DFT results

r²SCAN+rVV10 gives Ba₄Sb₂SiSe₁₁ (Cmc2₁, No. 36) an electrons per atom (filled shells, Ba 5p) of 6.0, a band centre from the valence band top (filled shells, Ba 5p) of -12.95 eV, an electrons per atom (filled shells, Sb 5s) of 1.8, a band centre from the valence band top (filled shells, Sb 5s) of -8.62 eV, an electrons per atom (filled shells, Sb 5p) of 2.6 and an electrons per atom (filled shells, Si 3p) of 2.4.

r2SCAN gives V2FeRu3 (P4/mmm) a nearest neighbours (V–Ru) of 2.53 Å and a nearest neighbours (Fe–Ru) of 2.61 Å.

r2SCAN predicts that Mg₂Zn₅Ga₃ (Ibam, No. 72) has a resistivity times mean free path along worst axis of 23.6 ×10⁻¹⁶ Ω m².

r2SCAN gives Rb3VO(CO3)(O2)2 (Cm) a calculated band gap of 2.67 eV.

r²SCAN+rVV10 predicts that Cu3HfTe4 (P-43m) has a calculated band gap of 0.00 eV.

r2SCAN gives Sr2Pd4AlSn3 (P-4m2) an electrons per atom (filled shells, Sn 5p) of 3.0 and a band centre from the Fermi level (filled shells, Sn 5p) of -2.71 eV.

r2SCAN predicts that ScAl(BO₃)₂ (R-3, No. 148) has a mean Bader basin volume (Sc) of 8.4 Å³, a mean Bader basin volume (Al) of 3.2 Å³, a mean Bader basin volume (B) of 1.4 Å³ and a mean Bader basin volume (O) of 12.5 Å³.

r2SCAN gives Fe₄CuAl₅ (P4/mmm, No. 123) a field gradient Vzz (Cu) of -2.91 ×10²¹ V/m², a field gradient's asymmetry (Cu) of 0.00, a quadrupole coupling size (Cu) of 15.5 MHz and a highest NQR line (Cu) of 7.75 MHz.

r2SCAN predicts that TaV₃Mo₈ (Cmmm, No. 65) has a formation energy of -0.10 eV per atom.

r2SCAN gives Sr₂Ag₃Zn₄Sn (P-4m2, No. 115) an interband ε2 (3 eV) of 6.4 and an interband ε2 (5 eV) of 4.0.

r²SCAN shifted to the HSE06 gap + SOC gives BaBiAlSe₄ (P2₁/m, No. 11) a refractive index at 589 nm (along b) of 3.19, a refractive index at 589 nm (along c) of 3.75 and a refractive index at 589 nm (perpendicular to the bc plane) of 3.86.

r2SCAN gives VRu2Ir (Amm2) a plasma frequency of 4.41 eV, a rms Fermi velocity of 3.21 ×10⁵ m/s, a resistivity times mean free path of 9.28 ×10⁻¹⁶ Ω m², a lowest plasma frequency of 3.88 eV, a highest plasma frequency of 5.24 eV and a resistivity times mean free path along best axis of 6.48 ×10⁻¹⁶ Ω m².